{"compound": "MnNiZr8", "space_group": "C2/m, no. 12", "system": "2:2 superlattice", "method": "r²SCAN", "average distance from Mn to its 8 nearest neighbors [Å]": 2.743}